First-principles data

aqueous species ZnCl(H2O)5⁺, octahedrally coordinated, singlet spin state | ωB97M-V/SMD//B3LYP-D4 with no outer waters | Wiberg index for the zinc–chlorine bond 0.24 | min. Zn–O(aqua) Wiberg bond order (WBO) 0.09 | WBI_max(Zn–OH₂) 0.10